Computed values

Task: estimate the r2SCAN result for As2Se3 [Cmcm].
Answer: crystal density 4.44 g/cm^3, energy relative to competing phases 63 meV per atom and energy of cohesion 2.74 eV atom⁻¹
When As2Se3 (amorphous) is measured, the density is 4.58 g/cm³ (298 K). When As2Se3 (phase not stated) is measured, the cohesive energy is 2.93 eV per atom (heats of formation).

Q: What does r2SCAN+rVV10 give for rhodium ditelluride [Pnnm]?
A: The crystal density is 8.32 g/cm^3, the energy of cohesion is 4.04 eV atom⁻¹ and the DOS(E$_{F}$) is 0.753 per eV per atom.
Experimentally, RhTe2 (pyrite, Pa-3) has a density of 8.89 g/cm³ (polycrystal, X-ray density from lattice parameter).

Task: estimate the r2SCAN result for ZrNF [P21/c].
Answer: crystal density 5.43 g/cm^3, energy relative to competing phases -100 meV per atom and energy of cohesion 6.62 eV atom⁻¹

Task: estimate the r2SCAN result for HgCaO$_{2}$ [R$\bar{3}$m].
Answer: crystal density 6.56 g/cm^3, energy relative to competing phases -110 meV per atom and energy of cohesion 3.98 eV atom⁻¹

Q: What does r2SCAN give for Al$_{3}$B [R$\bar{3}$m]?
A: The crystal density is 2.83 g/cm^3, the energy relative to competing phases is 43 meV per atom, the energy of cohesion is 4.22 eV atom⁻¹ and the DOS(E$_{F}$) is 0.24 per eV per atom.

Task: estimate the r2SCAN result for Mo$_{2}$TiC$_{3}$ [P$\bar{6}$m2].
Answer: crystal density 7.51 g/cm^3, energy relative to competing phases 11 meV per atom, energy of cohesion 6.94 eV atom⁻¹ and DOS(E$_{F}$) 0.16 per eV per atom

Q: What does rev-vdW-DF2 give for diboron tetrafluoride [P2$_{1}$/c]?
A: The crystal density is 1.98 g/cm^3 and the energy relative to competing phases is 122 meV per atom.
As measured, it has a density of 1.92 g/cm³ (monoclinic, calculated from crystal structure).

Task: estimate the r2SCAN result for BeZr$_{2}$P$_{2}$ [P6$_{3}$/mmc].
Answer: crystal density 5.40 g/cm^3, energy relative to competing phases 110 meV per atom, energy of cohesion 5.53 eV atom⁻¹ and DOS(E$_{F}$) 0.24 per eV per atom

Task: estimate the r2SCAN result for Co$_{2}$V$_{3}$PN [P4/mmm].
Answer: crystal density 6.75 g/cm^3, energy relative to competing phases 340 meV per atom, energy of cohesion 5.01 eV atom⁻¹ and DOS(E$_{F}$) 0.51 per eV per atom

Q: What does r2SCAN+rVV10 give for Ir$_{2}$CoS$_{4}$ [Fd$\bar{3}$m]?
A: The crystal density is 7.96 g/cm^3, the energy relative to competing phases is 12 meV per atom and the energy of cohesion is 5.14 eV atom⁻¹.

Q: What does r2SCAN+rVV10 give for ZnCdCu$_{4}$P$_{16}$ [P$\bar{1}$]?
A: The crystal density is 4.04 g/cm^3, the energy relative to competing phases is 33 meV per atom and the energy of cohesion is 3.61 eV atom⁻¹.

Task: estimate the r2SCAN result for AlTc$_{3}$Mo$_{2}$W [P4$_{2}$/mmc].
Answer: crystal density 11.09 g/cm^3, energy relative to competing phases 123 meV per atom, energy of cohesion 6.04 eV atom⁻¹ and DOS(E$_{F}$) 0.71 per eV per atom